Calculated properties

Formula & Symmetry & System & Method & Remark & Result \\
\hline
regular near-interface Si-Si bond in SiO2/Si(001) after Cl addition (model 3) & - & 1.6 Å deep in Si, measured from interface 1 & TASK & one site in one model; one charge is only metastable; the passivant doesn't stay bonded at the defect; the defect moves or rebonds away from this site; its depth differs with its charge; the same calculation in HSE06 missed its lab check & transition level above valence band of Si (+1/0) -0.18 eV \\
gaseous ScCp2H & - & name: bis(cyclopentadienyl)hydridoscandium & ωB97X-D3(BJ) & - & Hirshfeld charge on the Sc atom 0.40 e; Hirshfeld charge on each cyclopentadienyl ligand -0.08 e; Hirshfeld charge on the lone H on the central Sc -0.24 e \\
rock-salt TiC & Fm-3m, no. 225 & P incorporated on the Ti sublattice (PTi) & r2SCAN meta-GGA & not checked against measurements & relaxation volume -3.4 Å³; slope of the formation energy with tensile biaxial strain in the (001) plane 86 meV/%; slope of the formation energy with tensile strain under uniaxial stress along [100] 34 meV/% \\
WSi2 & I4/mmm, no. 139 & freestanding (001) thin film (t = 3.12 nm), 24 atomic layers thick, terminated on each side by Si 1.29 Å above the next W plane before relaxation, current in the [010] direction at 300 K & RPBE on rescaled r2SCAN geometries & not checked against measurements & ballistic conductance per width (Fermi level shifted by -0.2 eV) 11.9 G₀/nm; ballistic conductance per width (Fermi level shifted by -0.1 eV) 9.88 G₀/nm; ballistic conductance per width (Fermi level shifted by +0.1 eV) 9.08 G₀/nm; ballistic conductance per width (Fermi level shifted by +0.2 eV) 10.8 G₀/nm \\
the aqueous cleavage of the Si-O bond of Si(NH2)3-OSiH3 (a cluster model of silicon oxynitride) by H2F3⁻ & - & 3 further explicit waters, etchant at 1 mol/L, associative path & ωB97M-V/SMD//B3LYP-D4 & this method missed its lab check & electronic energy of the reactant complex relative to the separated reactants -66.5 kJ/mol; electronic energy of the first transition state relative to the separated reactants (Si-F forms and H transfer) -48.1 kJ/mol; electronic energy of the first intermediate relative to the separated reactants (adduct) -124.3 kJ/mol; electronic energy of the second transition state relative to the separated reactants (2 H transfers) -92.3 kJ/mol; electronic energy of the second intermediate relative to the separated reactants (adduct) -145.0 kJ/mol; electronic energy of the third transition state relative to the separated reactants (Si-O forms and H transfer) -109.1 kJ/mol \\
SiIN(C(CH3)(NCH3))(CH3)(ads) → Me-amd(ads) + SiI(ads) on NiSi(010) with Ni/Si termination (axes b < a < c) & - & Me-amd: N,N'-dimethylacetamidinate & RPBE//rev-vdW-DF2 & the barrier may be too low, as DFT didn't follow the whole path & activation barrier from the adsorbed reactant 0.26 eV \\
(110) CuCl & - & reaction Cu(CH3CN)* + CH3CN(g) → Cu(CH3CN)2* at a top Cu atom (originally bonded to 3 Cl), 1.60 nm^2 surface supercell & ωB97M-V//r2SCAN+rVV10 & not checked against measurements; the whole slab distorted, so it may not be the real surface & reaction energy of the ligand's uptake -0.79 eV \\
InGaZnO4 & P2/m, no. 10 & W–F defect pair (W_In–F_i), Ga and Zn ordered in rows, charge +1, spin 1/2, on the In site with 6 O at a mean 2.19 Å, about Cs symmetry, nucleus: In with 6 O at 2.14 to 2.24 Å, 3.31 Å from the atom with the most spin, mean of 2 alike & HSE06 hybrid DFT & sensitive to the k-mesh; the isotropic part lacks core polarization & principal ¹¹⁵In hyperfine value (smallest in size) 508 MHz; principal ¹¹⁵In hyperfine value (middle in size) 510 MHz; principal ¹¹⁵In hyperfine value (largest in size) 527 MHz \\
gas-phase CrO2Cl2 + (CH3)3CNH2 ⟶ CrO2((CH3)3CNH)Cl + HCl & - & - & ωB97M-V//ωB97X-D3(BJ) & this method missed its lab check on activation energies & activation enthalpy at 298 K (from separated reactants, singlet path) 38.6 kJ/mol \\
SnO2 (P42/mnm) heavily doped with I to 1.1×10²¹ cm⁻³ (2.08% substitution of O) & - & dopants neutral and periodically arranged, cell fixed at undoped r2SCAN, Wyckoff site symmetry m, no SOC & TASK on r2SCAN geometries & not checked against measurements; another form is close in energy, and other methods may prefer it & shift of the valence band edge on doping (aligned at the host's cores) -0.135 eV; spectral weight kept by the valence band edge 65 %; share of the valence band edge on I 6.9 %; shift of the conduction band edge on doping (aligned at the host's cores) -0.012 eV; spectral weight kept by the conduction band edge 96 %; share of the conduction band edge on I 2.1 % \\
a free-standing (100) film of 6 cation layers cut from polar orthorhombic (Pca21) Hf0.5Zr0.5O2 & - & polar axis c, Hf and Zr in alternate planes, 1×2 cell, bare, doped with 1 N for O and 1 F for O per 51 Å² cell, dopants in the outermost cation layer at the face with the lower vacuum level before doping & r2SCAN+rVV10 & not checked against measurements; the doped film is only metastable; the k-mesh can miss a band edge & ionisation energy (face with the higher vacuum level before doping) 7.59 eV; ionisation energy (face with the lower vacuum level before doping) 7.01 eV; electron affinity (face with the higher vacuum level before doping) 3.72 eV; electron affinity (face with the lower vacuum level before doping) 3.15 eV; calculated band gap (counting any surface states) 3.9 eV \\
β-Si3N4(0001) with 6.0 OH/nm² and 6.0 NH/nm² & - & band of the rock of CH3 bonded to N (mixed with the antisymmetric deformation of CH3 bonded to N; the highest in wavenumber of 3 such; 3 modes per cell) at the reacting site after the step O-H* + Hf(NMe2)4 → O-Hf(NMe2)3* + HNMe2, supercell cross-section 1.5 nm² & DFT (PBEsol) & not checked against measurements; the product may have lower forms; rough, from few k-points & infrared intensity (per cell, summed over both in-plane directions) 160 km/mol \\
dissociation of adsorbed IrCl(CO)3 into adsorbed Ir(CO)3 and Cl on C2H5-precovered Ir(111) (3.9 C2H5 per nm²) & - & cell cross-section 1.03 nm^2 & optB88-vdW//rev-vdW-DF2 & the same calculation in rev-vdW-DF2 missed its lab check on clean surfaces' barriers; the saddle has no imaginary mode on a rigid slab & energy of the transition state relative to the gas-phase reactant -2.22 eV; energy of the transition state less that on the clean surface, both relative to the gas 0.87 eV \\
CdTe & - & Cl–P defect pair (ClTe–PTe), charge 0, Cs symmetry, local vibrational mode: the 4th highest of 4, mostly of atoms other than the defect's P and Cl & r2SCAN meta-GGA & may lie within the host's longitudinal optical band & share of the mode's kinetic energy (on a Cd 2.47 Å from the defect's P) 0.15; share of the mode's kinetic energy (on a Cd 2.51 Å from the defect's P, the higher in share of 2 such) 0.11; share of the mode's kinetic energy (on a Cd 2.51 Å from the defect's P, the lower in share of 2 such) 0.11; share of the mode's kinetic energy (on a Cd 2.53 Å from the defect's P) 0.09; share of the mode's kinetic energy (on a nearby Te, the higher in share of 2 such) 0.07; share of the mode's kinetic energy (on a nearby Te, the lower in share of 2 such) 0.07 \\
pristine β-Ga2O3(010) & - & surface Ga atom (bonded to 3 O, and to Cl of the adsorbate; 0.3 Å below the adsorbate-free surface's top heavy atom; one of 5 alike) beside reacted TaCl5 (split into Cl4Ta (on Ga and O) and Cl (on Ga)), 0.73 nm⁻² coverage & PBEsol ΔSCF on r2SCAN+rVV10 geometries & its lab check passed, but had no case like this; the surface is metastable, as it has a lower form; its calibration, in a metal, may not carry over; other products may be lower & core-level Ga 2p3/2 binding energy (from the vacuum level of the adsorbate-free surface, calibrated to one measured line) 1123.14 eV \\
amorphous indium gallium zinc oxide with an atomic ratio of In:Ga:Zn = 2:1:3 & - & O atom (bonded to 1 Ga and 3 Zn; 3.04 Å from the defect) at an O vacancy (charge 0; the missing O was bonded to 2 In, 1 Ga and 1 Zn; nearest metals In at 2.3 Å, In at 2.4 Å, Zn at 2.5 Å, Ga at 3.0 Å and Zn at 3.2 Å) & LAK on r2SCAN geometries & such values missed their lab check; a learned potential made the glass & quadrupole coupling C_Q of ¹⁷O -3.28 MHz \\
HF-induced splitting of the Si–N bond in a water-solvated silicon nitride cluster (Si(OH)3-NHSi(NH2)3) & - & 3 additional explicit water molecules, 1 M etchant, associative mechanism & ωB97M-V/C-PCM//B3LYP-D4 & this method missed its lab check & Gibbs energy of the reactant complex relative to the separated reactants (25 °C) -12.7 kJ/mol; Gibbs energy of the first transition state relative to the separated reactants (Si-F forms, 25 °C) 30.5 kJ/mol; Gibbs energy of the intermediate relative to the separated reactants (adduct, 25 °C) -10.4 kJ/mol; Gibbs energy of the second transition state relative to the separated reactants (Si-N breaks, 25 °C) -8.7 kJ/mol; Gibbs energy of the product complex relative to the separated reactants (25 °C) -29.8 kJ/mol \\
silicon (111) terminated atop every surface silicon atom by hydrogen, with 5.2 hydrogen per nm² exchanged for bromine & - & one impact of a neutral 25 eV Ar atom, polar angle 0°, aim 0.1 Å from highest Si, trajectory clearing H at 1.5 Å above the top by 0.11 Å and Si at the top by 0.10 Å, T_slab = 0 K & r2SCAN molecular dynamics & not checked against measurements; one trajectory, not a mean & kinetic energy of the reflected Ar 2.19 eV; share of its energy that the reflected Ar keeps 8.7 %; exit angle of the reflected Ar (from the normal) 18 degrees; scattering angle of the reflected Ar (from its incident direction) 162 degrees \\
hydroxylated monoclinic ZrO2(-111), with 4.5 bridging OH per nm² & - & B atom (bonded to 3 F, and to O of the surface) of intact adsorbed BF3, coverage 0.75 per nm² & r2SCAN on r2SCAN+rVV10 geometries & a bond of the surface opens & Bader charge of B (ground state) 2.45 e; Bader charge of B (with the core hole, counting its charge) 2.28 e; adsorbate's gain of Bader electrons with the core hole (which overstates the charge transfer) 0.50 \\
zinc-blende ZnS(110), with one H2S for each top Zn, a third of them split into SH and H & - & band of the S-H stretch of weakly hydrogen-bonded SH2 bonded to Zn (the 3rd highest in wavenumber of 4 such; one mode per cell), 1.2 nm² cell & r2SCAN+rVV10 & not checked against measurements & infrared intensity (per cell, field normal to the surface) 27 km/mol \\
AlN & - & Si–N defect pair (Si_Al–N_i), charge state -1, total spin 1/2, approximate point group C1 & DD-PBE0 on HSE06 geometries & this charge is never the stable one & net spin on all the Al atoms 0.30 electrons; net spin on all the N atoms 0.39 electrons; net spin on all the Si atoms 0.32 electrons \\
InSb (F-43m) with Cd replacing 3.12% of the In atoms (4.5×10²⁰ cm⁻³) & - & ordered neutral dopants, r2SCAN+rVV10 lattice parameters of the pristine host, spin-orbit coupling neglected & HSE06 on r2SCAN geometries & not checked against measurements & number of free holes per dopant 1; calculated band gap of the undoped host 0.317 eV \\
zircon (ZrSiO4) & - & Pt at an interstitial site (Pt_i) & HSE06 hybrid DFT & - & distance from the Pt atom to its nearest neighbour, O (charge +4) 1.98 Å; distance from the Pt atom to its nearest neighbour, O (charge +3) 1.97 Å; distance from the Pt atom to its nearest neighbour, O (charge +2) 1.96 Å; distance from the Pt atom to its nearest neighbour, O (charge +1) 2.00 Å; distance from the Pt atom to its nearest neighbour, O (charge 0) 1.99 Å; distance from the Pt atom to its nearest neighbour, Si (charge -2) 2.21 Å \\
amorphous-phase La2Si2O7 & - & reaction La-O + NH3 → La-NH2 + H-O of one molecule with one La-O bond, transition structure for attack on a 2.36 Å bond picked for a low-energy TS, target La 7-fold coordinated by O, leaving O 3-fold by La at 109° and 110° to the bond & r2SCAN+rVV10 & a learned potential made the glass; other bonds change too; the attacked bond doesn't fully break & imaginary wavenumber with the rest of the glass held still 860 cm-1; distance from the attacked La to the leaving O 2.73 Å; distance from the attacked La to the molecule's N 2.45 Å; distance from the molecule's N to the transferred H 1.30 Å; distance from the leaving O to the transferred H 1.21 Å \\